Simulation summary

At the PBEsol level, a lutetium-on-tin substitution (Lu_Sn) in Sn1 Ta3 (#223) (substituted fraction x = 1/8) shows a density of states within about 0.4 eV of the Fermi energy of 0.928 states/eV per atom.